Calculated properties

| Formula | Space group | Case | Functional | Remark | Result |
|---|---|---|---|---|---|
| added W atom in a-Zr2Al2O7 | - | q = +4, average of the lowest-energy sites of the cells | r2SCAN meta-GGA | this method missed its lab check; a learned potential made the glass | nearest-neighbour distance from W 1.94 Å |
| Au | Fm-3m, cubic | W solute substituting for Au at the edge dislocation with Burgers vector 1/2⟨110⟩, Burgers vector b = 1/2⟨110⟩, ξ = ⟨112⟩, glide on (111), linear defect density of 1 per 10.0 Å | DFT (PBEsol) | - | nearest-neighbor distance of W at the dislocation core 2.74 Å; Löwdin Q(W), core site -0.20 e; separation between the most favourable binding site and the centre of the dislocation core 0.9 Å; excess Voronoi cell volume at its preferred segregation site in the solute-free core -1.0 % |
| added W atom in a-Ta3N5 | - | q = +6, average of the lowest-energy sites of the cells | r2SCAN meta-GGA | this method missed its lab check; a learned potential made the glass | nearest-neighbour distance from W 1.87 Å |